[r2SCAN+rVV10] orthorhombic Sb2S3, Cd_{Sb} center, on the 4c site with 6 S neighbours at a mean 2.84 Å: distance from the Cd atom to its nearest neighbour, S (charge +1) = 2.56 Å, displacement of the Cd atom from the lattice site (charge +1) = 0.87 Å, distance from the Cd atom to its nearest neighbour, S (charge -1) = 2.56 Å, displacement of the Cd atom from the lattice site (charge -1) = 0.53 Å